First-principles data

| Formula | System | Functional | Remark | Mean N-Ta distance [Å] | Mean Ta-Ta distance [Å] |
|---|---|---|---|---|---|
| amorphous Ta4N | without spin, neighbours within 0.45 Å of the summed covalent radii | r²SCAN | a learned potential made the glass | 2.20 | 3.09 |